Calculated properties

1. rutile GeO2 in P42/mnm, at 5 GPa: DFT (PBEsol) lowest zone-center optical phonon frequency (negative if imaginary) 142.3 cm⁻¹